Calculated properties

With DFT-PBEsol, we obtain for Ir$_{5}$RhAl$_{6}$ [Cmmm] a lowest zone-centre optic mode frequency (negative when imaginary) of 110.7 1/cm.

With DFT-PBEsol, we obtain for YCu$_{4}$Al$_{2}$ [I4/mmm] a lowest zone-centre optic mode frequency (negative when imaginary) of 114.4 1/cm.

Calculations on ordered Hg$_{0.25}$Zn$_{0.75}$S$_{0.25}$Te$_{0.75}$ [Amm2] with Stillinger-Weber (force field) yield a lowest zone-centre optic mode frequency (negative when imaginary) of 56.84 1/cm.

With EAM (force field), we obtain for TaCo$_{8}$ [I4/mmm] a lowest zone-centre optic mode frequency (negative when imaginary) of 130.3 1/cm.

Calculations on MoBiO4 [Pnc2] with DFT-PBEsol yield a lowest zone-centre optic mode frequency (negative when imaginary) of 47.45 1/cm.

Calculations on AgBS2 [P21] with DFT (r2SCAN) yield a lowest zone-centre optic mode frequency (negative when imaginary) of 34.45 1/cm.

With PET-OMAD-S (machine-learned potential), we obtain for Hf$_{4}$RhCu [P4/mmm] a lowest zone-centre optic mode frequency (negative when imaginary) of 57.13 1/cm.

With PET-OMat-S (machine-learned potential), we obtain for ordered PbS$_{0.6}$Se$_{0.4}$ [C2/m] a lowest zone-centre optic mode frequency (negative when imaginary) of 24.85 1/cm.

With DFT-PBEsol, we obtain for CaMgIn [P-62m] a lowest zone-centre optic mode frequency (negative when imaginary) of 79.48 1/cm.

Calculations on MoPd$_{12}$ [Im-3] with PET-OMat-S (machine-learned potential) yield a lowest zone-centre optic mode frequency (negative when imaginary) of 80.05 1/cm.

With DFT-PBEsol, we obtain for Sc4ZrAg5 [P4/mmm] a lowest zone-centre optic mode frequency (negative when imaginary) of 49.42 1/cm.

Calculations on BaMnFeAs2 [I-4m2] with DFT-PBEsol (remark: doubtful) yield a lowest zone-centre optic mode frequency (negative when imaginary) of 89.68 1/cm.

Calculations on Ni$_{5}$Si [Pmmn] with DFT-PBEsol yield a lowest zone-centre optic mode frequency (negative when imaginary) of 77.15 1/cm.

With DFT-PBEsol, we obtain for MnPdTe$_{4}$ [C2/m] a lowest zone-centre optic mode frequency (negative when imaginary) of 50.55 1/cm.

With MACE-MPA-0 (machine-learned potential), we obtain for Ca$_{2}$Ni [Pnma] a lowest zone-centre optic mode frequency (negative when imaginary) of 27.99 1/cm.

Calculations on FePt$_{2}$Ni$_{6}$ [C2/m] with EAM (force field) yield a lowest zone-centre optic mode frequency (negative when imaginary) of 80.86 1/cm.